Simulation summary

compound, space group, system, theory, shortest N-Ru distance [Å]
hexagonal ruthenium, P6₃/mmc, "pair of substitutional manganese (replacing ruthenium) and interstitial nitrogen atoms, 96-site supercell, 3.35 Å apart, sharing 3 host neighbours, N beside 6 Ru", DFT-r2SCAN, 2.00